Calculated properties

NbPd2 (Immm, no. 71) was studied in HSE06 (remark: not checked against measurements), where its ballistic conductance per area (across the (001) plane) equals 0.578 ×10¹⁵ S/m², its ballistic conductance per area (across the (100) plane) equals 1.01 ×10¹⁵ S/m², its ballistic conductance per area (across the (010) plane) equals 0.888 ×10¹⁵ S/m², its ballistic conductance per area (across the (110) plane) equals 0.992 ×10¹⁵ S/m², its ballistic conductance per area (across the (101) plane) equals 0.997 ×10¹⁵ S/m² and its ballistic conductance per area (across the (011) plane) equals 0.844 ×10¹⁵ S/m².

Within r2SCAN+SOC, TiSnSb (Fddd, no. 70) (r2SCAN structure, axes a < b < c) is found to have a ballistic conductance per area (across the (111) plane) of 0.361 ×10¹⁵ S/m².

Within r2SCAN+SOC, Ta5N6 (P63/mcm, no. 193) (r2SCAN structure) is found to have a ballistic conductance per area (across the (0001) plane) of 0.460 ×10¹⁵ S/m², a ballistic conductance per area (across the (10-10) plane) of 0.343 ×10¹⁵ S/m², a ballistic conductance per area (across the (11-20) plane) of 0.340 ×10¹⁵ S/m² and a ballistic conductance per area (across the (10-11) plane) of 0.380 ×10¹⁵ S/m².

Within PBEsol, CsAuCl3 (Pm-3m, no. 221) (r2SCAN structure) (remark: without dispersion, so weakly bound layers or chains may lie too far apart) is found to have a ballistic conductance per area (across the (001) plane) of 0.208 ×10¹⁵ S/m², a ballistic conductance per area (across the (110) plane) of 0.249 ×10¹⁵ S/m² and a ballistic conductance per area (across the (111) plane) of 0.262 ×10¹⁵ S/m².

BaAu2 (P6/mmm, no. 191) (r2SCAN structure) was studied in r2SCAN+SOC, where its ballistic conductance per area (across the (0001) plane) equals 0.203 ×10¹⁵ S/m², its ballistic conductance per area (across the (10-10) plane) equals 0.339 ×10¹⁵ S/m², its ballistic conductance per area (across the (11-20) plane) equals 0.339 ×10¹⁵ S/m² and its ballistic conductance per area (across the (10-11) plane) equals 0.307 ×10¹⁵ S/m².

TiSi2-type titanium digermanide (with a the shortest axis and c the longest) was studied in PBEsol (remark: not checked against measurements), where its ballistic conductance per area (across the (001) plane) equals 0.481 ×10¹⁵ S/m², its ballistic conductance per area (across the (100) plane) equals 0.588 ×10¹⁵ S/m², its ballistic conductance per area (across the (010) plane) equals 0.514 ×10¹⁵ S/m², its ballistic conductance per area (across the (110) plane) equals 0.567 ×10¹⁵ S/m², its ballistic conductance per area (across the (101) plane) equals 0.557 ×10¹⁵ S/m² and its ballistic conductance per area (across the (011) plane) equals 0.540 ×10¹⁵ S/m².

B2 ScIr (Pm-3m) (r2SCAN structure) was studied in LAK, where its ballistic conductance per area (across the (001) plane) equals 0.186 ×10¹⁵ S/m², its ballistic conductance per area (across the (110) plane) equals 0.202 ×10¹⁵ S/m² and its ballistic conductance per area (across the (111) plane) equals 0.203 ×10¹⁵ S/m².

Within r2SCAN+SOC, tantalum monoboride (Cmcm, no. 63) (remark: not checked against measurements) is found to have a ballistic conductance per area (across the (111) plane) of 0.432 ×10¹⁵ S/m² and a ballistic conductance per area (mean over all planes) of 0.446 ×10¹⁵ S/m².

tetragonal PdBi2 (r2SCAN structure) was studied in LAK (remark: without dispersion, so weakly bound layers or chains may lie too far apart; the lattice has imaginary phonons at 295 K in one or more functionals), where its ballistic conductance per area (across the (001) plane) equals 0.521 ×10¹⁵ S/m², its ballistic conductance per area (across the (100) plane) equals 0.600 ×10¹⁵ S/m², its ballistic conductance per area (across the (110) plane) equals 0.644 ×10¹⁵ S/m², its ballistic conductance per area (across the (101) plane) equals 0.606 ×10¹⁵ S/m² and its ballistic conductance per area (across the (111) plane) equals 0.643 ×10¹⁵ S/m².

YGe3 (Cmcm, no. 63) (r2SCAN structure, axes c < a < b) was studied in r2SCAN, where its ballistic conductance per area (across the (111) plane) equals 0.522 ×10¹⁵ S/m².

ZrIr (Cmcm, no. 63) was studied in PBEsol (remark: not checked against measurements), where its ballistic conductance per area (across the (001) plane) equals 0.374 ×10¹⁵ S/m², its ballistic conductance per area (across the (100) plane) equals 0.625 ×10¹⁵ S/m², its ballistic conductance per area (across the (010) plane) equals 0.236 ×10¹⁵ S/m², its ballistic conductance per area (across the (110) plane) equals 0.618 ×10¹⁵ S/m², its ballistic conductance per area (across the (101) plane) equals 0.567 ×10¹⁵ S/m² and its ballistic conductance per area (across the (011) plane) equals 0.368 ×10¹⁵ S/m².

Within r2SCAN, YPd2Si (Pnma, no. 62) (r2SCAN structure, axes c < b < a) is found to have a ballistic conductance per area (across the (111) plane) of 0.244 ×10¹⁵ S/m².

Within LAK, FeB-type YNi (Pnma) (r2SCAN structure, axes b < c < a) is found to have a ballistic conductance per area (across the (001) plane) of 0.349 ×10¹⁵ S/m², a ballistic conductance per area (across the (100) plane) of 0.507 ×10¹⁵ S/m², a ballistic conductance per area (across the (010) plane) of 0.558 ×10¹⁵ S/m², a ballistic conductance per area (across the (110) plane) of 0.583 ×10¹⁵ S/m², a ballistic conductance per area (across the (101) plane) of 0.427 ×10¹⁵ S/m² and a ballistic conductance per area (across the (011) plane) of 0.492 ×10¹⁵ S/m².

Nb2B3 (Cmcm, no. 63) was studied in TASK (remark: not checked against measurements), where its ballistic conductance per area (across the (001) plane) equals 0.808 ×10¹⁵ S/m², its ballistic conductance per area (across the (100) plane) equals 0.709 ×10¹⁵ S/m², its ballistic conductance per area (across the (010) plane) equals 0.561 ×10¹⁵ S/m², its ballistic conductance per area (across the (110) plane) equals 0.706 ×10¹⁵ S/m², its ballistic conductance per area (across the (101) plane) equals 0.730 ×10¹⁵ S/m² and its ballistic conductance per area (across the (011) plane) equals 0.805 ×10¹⁵ S/m².

Within HSE06, Na3B20 (Cmmm, no. 65) (r2SCAN structure, axes c < a < b) is found to have a ballistic conductance per area (across the (001) plane) of 0.132 ×10¹⁵ S/m², a ballistic conductance per area (across the (100) plane) of 0.264 ×10¹⁵ S/m², a ballistic conductance per area (across the (010) plane) of 0.131 ×10¹⁵ S/m², a ballistic conductance per area (across the (110) plane) of 0.254 ×10¹⁵ S/m², a ballistic conductance per area (across the (101) plane) of 0.223 ×10¹⁵ S/m² and a ballistic conductance per area (across the (011) plane) of 0.137 ×10¹⁵ S/m².

Within PBEsol, BaPtSi (P213, no. 198) (r2SCAN structure) is found to have a ballistic conductance per area (across the (001) plane) of 0.168 ×10¹⁵ S/m², a ballistic conductance per area (across the (110) plane) of 0.175 ×10¹⁵ S/m² and a ballistic conductance per area (across the (111) plane) of 0.178 ×10¹⁵ S/m².

Li5Ni3N3 (P-62m) was studied in HSE06 (remark: not checked against measurements; this method has a lower state, which isn't used), where its ballistic conductance per area (across the (0001) plane) equals 1.28 ×10¹⁵ S/m², its ballistic conductance per area (across the (10-10) plane) equals 0.120 ×10¹⁵ S/m², its ballistic conductance per area (across the (11-20) plane) equals 0.125 ×10¹⁵ S/m², its ballistic conductance per area (across the (10-11) plane) equals 1.09 ×10¹⁵ S/m² and its ballistic conductance per area (mean over all planes) equals 0.652 ×10¹⁵ S/m².

LiCaSi2 (Pnma, no. 62) (r2SCAN structure, axes b < a < c) was studied in HSE06, where its ballistic conductance per area (across the (111) plane) equals 0.343 ×10¹⁵ S/m².

CaCu2Ge2 (I4/mmm) (r2SCAN structure) was studied in LAK, where its ballistic conductance per area (across the (001) plane) equals 0.676 ×10¹⁵ S/m², its ballistic conductance per area (across the (100) plane) equals 0.541 ×10¹⁵ S/m², its ballistic conductance per area (across the (110) plane) equals 0.542 ×10¹⁵ S/m², its ballistic conductance per area (across the (101) plane) equals 0.571 ×10¹⁵ S/m² and its ballistic conductance per area (across the (111) plane) equals 0.556 ×10¹⁵ S/m².

B2 ScPt (Pm-3m) (r2SCAN structure) was studied in r2SCAN (remark: the lattice has imaginary phonons at 295 K in one or more functionals), where its ballistic conductance per area (across the (001) plane) equals 0.861 ×10¹⁵ S/m², its ballistic conductance per area (across the (110) plane) equals 1.01 ×10¹⁵ S/m² and its ballistic conductance per area (across the (111) plane) equals 1.09 ×10¹⁵ S/m².

YNiGe3 (Cmmm, no. 65) (r2SCAN structure, axes a < c < b) was studied in r2SCAN+SOC, where its ballistic conductance per area (across the (001) plane) equals 0.414 ×10¹⁵ S/m², its ballistic conductance per area (across the (100) plane) equals 0.444 ×10¹⁵ S/m², its ballistic conductance per area (across the (010) plane) equals 0.196 ×10¹⁵ S/m², its ballistic conductance per area (across the (110) plane) equals 0.438 ×10¹⁵ S/m², its ballistic conductance per area (across the (101) plane) equals 0.398 ×10¹⁵ S/m² and its ballistic conductance per area (across the (011) plane) equals 0.408 ×10¹⁵ S/m².

Within r2SCAN+SOC, Zr5Sb3Se (P63/mcm) (r2SCAN structure) is found to have a ballistic conductance per area (across the (0001) plane) of 0.427 ×10¹⁵ S/m², a ballistic conductance per area (across the (10-10) plane) of 0.291 ×10¹⁵ S/m², a ballistic conductance per area (across the (11-20) plane) of 0.294 ×10¹⁵ S/m² and a ballistic conductance per area (across the (10-11) plane) of 0.388 ×10¹⁵ S/m².

Within LAK, Y3WB7 (Cmcm, no. 63) (r2SCAN structure, axes a < c < b) is found to have a ballistic conductance per area (across the (001) plane) of 0.0900 ×10¹⁵ S/m², a ballistic conductance per area (across the (100) plane) of 0.122 ×10¹⁵ S/m², a ballistic conductance per area (across the (010) plane) of 0.0917 ×10¹⁵ S/m², a ballistic conductance per area (across the (110) plane) of 0.122 ×10¹⁵ S/m², a ballistic conductance per area (across the (101) plane) of 0.120 ×10¹⁵ S/m² and a ballistic conductance per area (across the (011) plane) of 0.0929 ×10¹⁵ S/m².

Within HSE06, BiPdSe (P213) (r2SCAN structure) is found to have a ballistic conductance per area (across the (001) plane) of 0.261 ×10¹⁵ S/m², a ballistic conductance per area (across the (110) plane) of 0.248 ×10¹⁵ S/m² and a ballistic conductance per area (across the (111) plane) of 0.250 ×10¹⁵ S/m².

Within HSE06, ReAl12 (Im-3, no. 204) (r2SCAN structure) is found to have a ballistic conductance per area (across the (001) plane) of 0.288 ×10¹⁵ S/m², a ballistic conductance per area (across the (110) plane) of 0.305 ×10¹⁵ S/m² and a ballistic conductance per area (across the (111) plane) of 0.305 ×10¹⁵ S/m².

Within r2SCAN, Cu5As2 (Ibam, no. 72) (r2SCAN structure, axes c < a < b) is found to have a ballistic conductance per area (across the (111) plane) of 0.538 ×10¹⁵ S/m².

Fe3C-type Pt3Si (r2SCAN structure, axes c < a < b) was studied in r2SCAN, where its ballistic conductance per area (across the (111) plane) equals 0.256 ×10¹⁵ S/m².

Within LAK, C15 LuIr2 (r2SCAN structure) is found to have a ballistic conductance per area (across the (001) plane) of 0.358 ×10¹⁵ S/m², a ballistic conductance per area (across the (110) plane) of 0.341 ×10¹⁵ S/m² and a ballistic conductance per area (across the (111) plane) of 0.343 ×10¹⁵ S/m².

Within HSE06, Y3NiAl3Ge2 (P-62m, no. 189) (r2SCAN structure) is found to have a ballistic conductance per area (across the (0001) plane) of 0.245 ×10¹⁵ S/m², a ballistic conductance per area (across the (10-10) plane) of 0.356 ×10¹⁵ S/m², a ballistic conductance per area (across the (11-20) plane) of 0.358 ×10¹⁵ S/m² and a ballistic conductance per area (across the (10-11) plane) of 0.310 ×10¹⁵ S/m².

Within LAK, B19 MoRh (Pmma, no. 51) (remark: not checked against measurements; the lattice has imaginary phonons at 295 K in one or more functionals) is found to have a ballistic conductance per area (across the (001) plane) of 0.994 ×10¹⁵ S/m², a ballistic conductance per area (across the (100) plane) of 1.07 ×10¹⁵ S/m², a ballistic conductance per area (across the (010) plane) of 1.29 ×10¹⁵ S/m², a ballistic conductance per area (across the (110) plane) of 1.30 ×10¹⁵ S/m², a ballistic conductance per area (across the (101) plane) of 1.11 ×10¹⁵ S/m² and a ballistic conductance per area (across the (011) plane) of 1.26 ×10¹⁵ S/m².

Within r2SCAN+SOC, Zr5Ge3 (P63/mcm, no. 193) (r2SCAN structure) is found to have a ballistic conductance per area (across the (0001) plane) of 0.354 ×10¹⁵ S/m², a ballistic conductance per area (across the (10-10) plane) of 0.237 ×10¹⁵ S/m², a ballistic conductance per area (across the (11-20) plane) of 0.240 ×10¹⁵ S/m² and a ballistic conductance per area (across the (10-11) plane) of 0.330 ×10¹⁵ S/m².

Heusler LuPd2In (Fm-3m) (r2SCAN structure) was studied in r2SCAN, where its ballistic conductance per area (across the (001) plane) equals 0.700 ×10¹⁵ S/m², its ballistic conductance per area (across the (110) plane) equals 0.745 ×10¹⁵ S/m² and its ballistic conductance per area (across the (111) plane) equals 0.788 ×10¹⁵ S/m².